* orthorhombic MgGa2Te4 (space group Ama2): GGA-PBEsol (remark: doubtful: the gap is so narrow that the bands may be inverted) directionally averaged hole effective mass (harmonic mean) 0.318 m_0
* double perovskite Cs2NaYBr6, -0.8% biaxial strain in the (001) plane: GGA-PBEsol (remark: doubtful) directionally averaged hole effective mass (harmonic mean) 1.280 m_0
* triclinic C6H8B2O4 (space group P-1): HSE06+D3(BJ) (remark: doubtful) directionally averaged hole effective mass (harmonic mean) 1.515 m_0
* tetragonal KLaSn2O6 (space group I-42m), -2% biaxial strain in the (001) plane: GGA-PBEsol (remark: doubtful) directionally averaged hole effective mass (harmonic mean) 1.388 m_0
* NaCl (space group R3m): HLE17 (remark: doubtful) directionally averaged hole effective mass (harmonic mean) 3.077 m_0
* orthorhombic InB3N4 (space group Amm2): GGA-PBEsol directionally averaged hole effective mass (harmonic mean) 0.553 m_0
* rhombohedral Bi2LaInO6 (space group R3): GGA-PBEsol (remark: doubtful) directionally averaged hole effective mass (harmonic mean) 3.667 m_0
* orthorhombic Na2ZnBr4 (space group Cmmm), +2% biaxial strain in the (001) plane, other dimensions held: HSE (remark: doubtful) directionally averaged hole effective mass (harmonic mean) 1.206 m_0
* Li3Y3Pd2PtSi3 (space group Imm2): r²SCAN (remark: doubtful) directionally averaged hole effective mass (harmonic mean) 0.249 m_0
* orthorhombic Al2ZrO5 (space group Cmcm): LDA directionally averaged hole effective mass (harmonic mean) 1.136 m_0
* rhombohedral LaNa3S3 (space group R-3): GGA-PBEsol directionally averaged hole effective mass (harmonic mean) 1.117 m_0, optical transition energy (median) 5.564 eV
* ZnZrO3 (space group I4/mcm): r²SCAN (remark: doubtful) directionally averaged hole effective mass (harmonic mean) 1.165 m_0
* PbMnZnF6 (space group P312): rSCAN directionally averaged hole effective mass (harmonic mean) 4.851 m_0, maximum local spin moment 4.601 μB
* Y2SO6 (space group I-42m): rMS-RPBEl directionally averaged hole effective mass (harmonic mean) 2.711 m_0
* trigonal Ba3CaPb2O8 (space group P-3m1): r²SCAN directionally averaged hole effective mass (harmonic mean) 1.135 m_0
* tetragonal MgHgSi2P4 (space group I-4): r²SCAN directionally averaged hole effective mass (harmonic mean) 0.386 m_0